crystal; space group; functional; result
Sr3Au4In2; C2/m; r²SCAN; "mean Bader basin volume V_Bader of Sr 19.8 Å3; mean Bader basin volume V_Bader of Au 32.1 Å3; mean Bader basin volume V_Bader of In 25.8 Å3"
1T-Li2MnO2; -; r²SCAN+U; electron effective mass m* 0.51 m0
Ta4GaAlB2; P-6m2; r²SCAN; calculated bandgap 0.00 eV
BaAgMgF7 (barium silver magnesium fluoride); #14; r²SCAN; ΔH_f -2.89 eV per atom
Sr4Te3S; P2/c; r²SCAN+rVV10; energy separation ΔE to the next valence band 0.01 eV
alpha-Tl2TeO3; -; HSE; calculated bandgap 2.48 eV
HfGeS4; Cmc21; r²SCAN+rVV10; "effective mass of electrons in the layer plane 0.52 m0; electron effective mass m_n* (density of states) 1.3 m0; N_C (300 K) 3.9e+19 cm⁻³; spacing of the two lowest CBs 0.00 eV; hole effective mass 0.56 m0; hole eff. mass (in-plane) 0.47 m0"
Rb2BaFeO4 (rubidium barium iron oxide); #82; HSE; "highest Fe on-site moment magnitude within atom-centered spheres 3.04 Bohr magnetons; highest O on-site moment magnitude within atom-centered spheres 0.12 Bohr magnetons"
Ca2Ir4GeAs3; #115; r²SCAN; ΔH_f -0.67 eV per atom
FePd3; I4/mmm; r²SCAN; "maximum ρλ over the transport axes 13.2 ×10⁻¹⁶ Ω m²; spin polarization P of the electric current 50 %"
ScNpCl6 (scandium neptunium chloride); #12; r²SCAN+rVV10; "hole eff. mass (in-plane) 4.9 m0; hole density-of-states effective mass 4.5 m0; effective DOS N_v (T = 300 K) 2.4e+20 cm⁻³; separation of the two highest valence bands in the VBM spin channel 0.05 eV; energy distance to the opposite-spin VBM 2.40 eV"
ZnFeGeO4; P4122; r²SCAN+U shifted to the HSE06 gap; "index of refraction at 589 nm for light polarized perpendicular to the c-axis 2.02; index of refraction along c at a wavelength of 589 nm 2.01"